## amorphous HfO2 on monolayer WS2, O atom (bonded to 1 H at 0.96 Å and 3 Hf at 2.22 to 2.33 Å; bonded to the added H; 6.0 Å into the amorphous HfO2 from the interface) at interstitial H (charge +1; 5.8 Å into the amorphous HfO2 from the interface) in a stack
HSE06 ΔSCF on HSE06+D3(BJ) geometries results
remark: atoms' shifts narrowly missed their lab check; one small model of the interface
EB − ⟨EB⟩ for O 1s (average taken inside the amorphous HfO₂ without the defect): 1.93 eV

## amorphous In-Ga-Zn-O (In:Ga:Zn = 1:4:1), In atom (neighbours O at 2.03, 2.12, 2.12, 2.25 and 2.31 Å; nearest metal Ga at 2.99 Å; 2.46 Å from the defect) at an O vacancy (charge +2; the missing O was bonded to 3 In and 1 Ga; nearest metals In at 2.4 Å, In at 2.5 Å, In at 2.5 Å, Ga at 2.5 Å and Ga at 3.2 Å)
r2SCAN results
remark: not checked against measurements; a learned potential made the glass; includes a lasting rearrangement of the glass; without the cell's charged background, about 0.2 eV higher per unit of positive charge; with the core hole its sign may differ
In 1s binding energy shift in the initial-state approximation, relative to the In mean in the pristine film: 0.19 eV
In 1s binding energy shift without final-state effects, relative to the same atom in the absence of the defect: -0.24 eV